DFT results

According to r2SCAN+rVV10, the etch step F2(g) → F (on the site's neighbour H) + F (on the site's own Si), with the surface's Si-H parted, which frees HF (the first reaction of F2 near the Si-Si back bond of (*Si)(*SiH)2SiH) on Si(110), with one H on each top Si atom (1.25 nm² cell) has a dipole change Δμ per cell along the outward surface normal (adsorbed-product state minus starting surface) of -0.35 e Å.
According to r2SCAN+rVV10, the reaction O-SiH(NMe2)2* + OH → O-Si(NMe2)2* + H2O (hydrogen abstraction by a radical; following O-H* + SiH(NMe2)3 → O-SiH(NMe2)2* + HNMe2; the grafted Si is bonded to one O of the surface) on α-cristobalite SiO2(101) at a hydroxyl coverage of 4.9 nm⁻² (one OH per silanol Si) (in-plane supercell area of 1.63 nm²) has a net change over the step in the simulation cell's out-of-plane dipole (positive outwards, initial surface to final surface, any gas-phase product removed) of -0.04 e Å.
According to r2SCAN+rVV10, the etch step (*Ge)SiCl3 + *Ge-Cl → *Ge-*Ge + SiCl4(g), where the two that stay were already bonded before the step (SiCl4 leaving, with a neighbour's Cl; once the site has reacted with 2 HCl) on (2×1)-reconstructed Si0.5Ge0.5(100) surface with each dimer atom terminated by one chlorine atom (Si site with initial Si-Cl bond lengths of 2.03, 2.03 and 2.04 Å and Si-Ge of 2.43 Å, cleavage of the 2.43 Å bond, 1.22 nm² surface cell) (remark: includes the strain of a crowded layer; one random arrangement of the alloy) has a transition-state shift in the cell's outward dipole moment, referenced to the surface before the step of 0.22 e Å, a q_Hirshfeld(reacting Si, TS) of 0.33 e and a q_Hirshfeld(reacting Cl, TS) of 0.00 e.